Calculated properties

| Formula | Space group | lab value | Theory | Remark | Magnetic moment [μB per atom] |
|---|---|---|---|---|---|
| CuCo<sub>3</sub>O<sub>4</sub> | Cmce | - | r²SCAN+U | - | 0.0 |
| NbSeOF<sub>7</sub> | P1 | - | r²SCAN+D4 | - | 0.0 |
| Sr<sub>2</sub>Hg<sub>4</sub>TlSn | P4/mmm | - | r²SCAN | - | 0.0 |
| SrLa2Fe2O7 | I4mm | - | r²SCAN+U | - | 0.0 |
| Co<sub>3</sub>O<sub>5</sub>Cl | P31m | - | r²SCAN+rVV10 | - | 0.0 |
| LiBaBiS<sub>3</sub> | Cmcm | - | PBE | - | 0.0 |
| Pt<sub>5</sub>HgP | P4/mmm | - | r²SCAN | - | 0.0 |
| CsTaSe<sub>6</sub> | C2 | - | r²SCAN+rVV10 | - | 0.0 |
| AcI<sub>3</sub> | Cmcm | - | r²SCAN+D4 | - | 0.0 |
| FeTiI<sub>4</sub> | P-3m1 | - | r²SCAN+U+rVV10 | - | 0.0 |
| ZnAl<sub>2</sub>S<sub>4</sub> | Pc | - | r²SCAN+rVV10 | - | 0.0 |
| UCu<sub>2</sub>Sn | P6<sub>3</sub>/mmc | - | PBE | - | 0.0 |
| BOBr | P4<sub>1</sub> | - | r²SCAN | - | 0.0 |
| CaFe<sub>2</sub>Ni<sub>3</sub> | P6/mmm | - | r²SCAN | - | 1.3 |
| CaSi<sub>2</sub>B<sub>2</sub>O<sub>8</sub> | P2<sub>1</sub>/c | - | r²SCAN | - | 0.0 |
| cubic LaCoO<sub>3</sub> | Pm-3m | LaCoO3 (phase not stated): saturation moment per atom 0.12 μB (10 K, tensile-strained epitaxial film on LSAT(110), magnetization curve) | r²SCAN | - | 0.0 |
| anti-Ruddlesden-Popper Sr<sub>4</sub>Sb<sub>2</sub>O | I4/mmm | - | r²SCAN+rVV10 | - | 0.0 |
| ZnCN<sub>2</sub> | R-3m | - | PBE | - | 0.0 |
| HgTi<sub>2</sub>N<sub>2</sub>Cl<sub>4</sub> | C2/c | - | r²SCAN+rVV10 | - | 0.0 |
| Zr<sub>2</sub>AlSi<sub>2</sub> | P4/mbm | - | PBE | - | 0.0 |
| Mg<sub>3</sub>BiSb | P3m1 | - | HSE06+D3 | - | 0.0 |
| Dy<sub>3</sub>Mg<sub>13</sub> | Im-3m | - | PBE | 4f moments left out | 0.0 |
| KLuO<sub>2</sub> | P6<sub>3</sub>/mmc | - | r²SCAN | - | 0.0 |
| Na<sub>2</sub>YbCdSb<sub>2</sub> | Pmc2<sub>1</sub> | - | r²SCAN | - | 0.0 |
| TiNiP | Pnma | - | PBEsol | - | 0.0 |
| TlFe(SO<sub>4</sub>)<sub>2</sub> | P-3 | - | r²SCAN | - | 0.0 |
| BaCu4S3 | Cmcm | - | PBE | - | 0.0 |
| Mn<sub>2</sub>SnBi<sub>2</sub> | Ibam | - | r²SCAN | - | 1.5 |
| Ca2Hf3O8 | R-3m | - | HSE06 | - | 0.0 |
| Np2Zr3Si4 | P21 | - | r²SCAN | - | 1.1 |
| KRuO3 | Pm-3m | - | r²SCAN+rVV10 | - | 0.0 |
| Mg<sub>3</sub>VO<sub>4</sub> | P2/c | - | r²SCAN | - | 0.0 |